Simulation summary

Compound  Symmetry  Case  Functional  Result
trigonal SrCaZn₂Pb₂  #156  -  DFT-r2SCAN  formation energy -0.50 eV per atom
orthorhombic CuHgTeI  #51  -  HSE06+D3  volume 30.1 Å³ per atom
rhombohedral Tl₃YI₆  #146  -  r2SCAN+rVV10  formation energy -1.04 eV per atom
monoclinic Ga₂SnCl₈  #12  -  optB86b-vdW  formation energy -1.25 eV per atom
cubic Li₂LaMg  #225  -  DFT-r2SCAN  volume 25.3 Å³ per atom
monoclinic Ni₆Fe₃Si₃O₁₆  #5  transition: Curie  r2SCAN linear response  mean-field Curie temperature by linear response 663 K; Curie-Weiss temperature by linear response -164 K; magnon bandwidth by linear response 155 meV
monoclinic WTeCl₇  #12  -  r2SCAN+rVV10  theoretical band gap 0.81 eV
Zr2CrH6  I4/mmm  -  DFT-r2SCAN  volume 8.5 Å³ per atom